Calculated properties

DFT (r2SCAN) run on Dy2SbSe (Pmmn) finished: volume per atom = 26.6 Å^3/atom
DFT (r2SCAN) run on D8₈ Mn5Si3(0001) surface finished: E_ads(H) from r2SCAN = -0.72 eV, E_ads(S) from r2SCAN = -1.80 eV, r2SCAN adsorption energy of H relative to that of S = 1.08 eV
r2SCAN+rVV10 run on NaInTe2 (I-42d) finished: ρ = 4.38 g/cm^3, decomposition energy ΔEd (compound minus competing phases) = 20 meV per atom, atomisation energy per atom = 2.89 eV/atom
DFT (r2SCAN) run on Pt3Te2(11-20) surface (R32) finished: surface energy σ = 0.78 J/m²
DFT (r2SCAN) run on PdSi31B16P16 (C2) finished: site magnetic moment (max.) = 0.33 μB, saturation magnetisation μ_0M_s = 0.02 T
r2SCAN+rVV10 run on La2NiP (Cmcm) finished: magnetic moment = 0.00 μ_B/atom
DFT (r2SCAN) run on CsNaSi2O5 (Pna21) finished: G-modulus = 24 GPa, Young's modulus (Y) = 59 GPa
DFT (r2SCAN) run on AlTi4N3 (P63/mmc) finished: surface formation energy of the most favourable termination of the easiest face at the N-rich extreme = 1.92 J/m², work function of the most stable termination of the lowest-energy surface in the N-rich limit = 3.48 eV